Simulation summary

tetragonal HoAgS$_2$ (P4$_1$2$_1$2) by r²SCAN → nearest neighbours (Ag–S) 2.50 Å, nearest neighbours (Ho–S) 2.71 Å
monoclinic CuCoSe$_4$ (P2$_1$/c) by r²SCAN → nearest neighbours (Se–Se) 2.38 Å, nearest neighbours (Co–Se) 2.42 Å, nearest neighbours (Cu–Se) 2.51 Å
orthorhombic Ca$_4$CuAgN$_2$ (Amm2) by r²SCAN → nearest neighbours (Ca–N) 2.38 Å, nearest neighbours (Cu–Ag) 2.69 Å
monoclinic Rb$_4$GeO$_4$ (P2$_1$/c) by r²SCAN → nearest neighbours (Ge–O) 1.77 Å, nearest neighbours (Rb–O) 2.70 Å
VPd9Bi2 (P4/mmm) by r²SCAN → nearest neighbours (Pd–Pd) 2.73 Å, nearest neighbours (V–Pd) 2.73 Å, nearest neighbours (Pd–Bi) 2.85 Å
RbTlBe2F6 (Imma) by r²SCAN → nearest neighbours (Be–F) 1.50 Å, nearest neighbours (Tl–F) 2.76 Å, nearest neighbours (Rb–F) 2.90 Å
rhombohedral Rb$_3$K$_3$PuBr$_8$ (R$\bar{3}$m) by r²SCAN+U → nearest neighbours (Pu–Br) 3.05 Å, nearest neighbours (K–Br) 3.32 Å, nearest neighbours (Rb–Br) 3.43 Å
monoclinic C$_4$HCl$_2$NO$_2$ (P2$_1$/c) by r²SCAN+rVV10 → nearest neighbours (H–N) 1.03 Å, nearest neighbours (C–O) 1.21 Å, nearest neighbours (C–C) 1.34 Å, nearest neighbours (C–Cl) 1.68 Å
rhombohedral Zr$_2$Ag$_2$Zn$_{15}$ (R$\bar{3}$m) by r²SCAN → nearest neighbours (Zn–Zn) 2.47 Å, nearest neighbours (Ag–Zn) 2.65 Å, nearest neighbours (Zr–Zn) 3.03 Å
Zr2CuAs (P21/m) by r²SCAN → nearest neighbours (Cu–As) 2.43 Å, nearest neighbours (Zr–Cu) 2.75 Å
orthorhombic Sr$_4$CuSn$_8$ (Pmm2) by r²SCAN → nearest neighbours (Cu–Sn) 2.60 Å, nearest neighbours (Sn–Sn) 2.82 Å, nearest neighbours (Sr–Cu) 3.39 Å, nearest neighbours (Sr–Sn) 3.40 Å
monoclinic Li$_2$In$_2$GeS$_6$ (Cc) by r²SCAN → nearest neighbours (Ge–S) 2.19 Å, nearest neighbours (In–S) 2.48 Å, nearest neighbours (Li–S) 2.51 Å
triclinic BaLaMnNbO$_6$ (P1) by r²SCAN+U → nearest neighbours (Nb–O) 1.96 Å, nearest neighbours (Mn–O) 2.15 Å, nearest neighbours (La–O) 2.43 Å, nearest neighbours (Ba–O) 2.61 Å
rhombohedral InTi$_2$(PO$_4$)$_3$ (R$\bar{3}$c) by r²SCAN+U → nearest neighbours (P–O) 1.53 Å, nearest neighbours (Ti–O) 1.93 Å, nearest neighbours (In–O) 2.82 Å
hexagonal LaRhGa (P$\bar{6}$2m) by r²SCAN → nearest neighbours (Rh–Ga) 2.66 Å, nearest neighbours (La–Rh) 2.99 Å
hexagonal Ho$_2$Co$_{12}$P$_7$ (P$\bar{6}$) by r²SCAN → nearest neighbours (Co–P) 2.11 Å, nearest neighbours (Ho–P) 2.80 Å